DFT results

DFT (PBE) gives SnPtS₄ (space group Imma) ([100]–[010] shear strain: +4.5%) (remark: doubtful) an electron band mass of 0.46 mₑ.

PBE+D3(BJ) predicts that ordered SnPtS₃.₅Se₀.₅ (space group P3m1) has an average volume per atom of 20.4 Å3/atom.

GFN1-xTB (tight binding) gives ordered WS₁.₅Se₀.₅ (space group P-3m1) (biaxially strained by -1.2% in the (0001) plane) a min. optical phonon freq. at Γ (imag. as negative) of 15.94 cm⁻¹.

DFT (PBE) predicts that Lu₃Si₂F (space group P-4m2) has a DOS near E_F (about ±0.2 eV) of 0.788 states/eV per atom.

DFT (PBE) predicts that BaHfH₆ (space group R-3m) (at a pressure of 6 GPa) has a DOS near E_F (about ±0.2 eV) of 0.081 states/eV per atom.

PET-OMat-S (machine-learned potential) predicts that MgGeN₂ (space group P3m1) has a min. optical phonon freq. at Γ (imag. as negative) of 143.7 cm⁻¹.

PET-MAD-S 1.6+D3(BJ) (machine-learned potential) gives ZrSnS3Se (space group P3m1) (-0.75% biaxial strain in the (0001) plane) an average volume per atom of 23.5 Å3/atom.

DFT (PBE) predicts that CuZnO₂ (space group P3m1) has a DOS near E_F (about ±0.2 eV) of 0.665 states/eV per atom and an average electron speed at the Fermi level of 2.142 10⁵ m/s.